Ag7In2Sn (#8) / GAM (remark: doubtful) / energy relative to the composition-weighted average of Ag7Sn3 and Ag7In3 in their C2/m forms: -2.191 meV per atom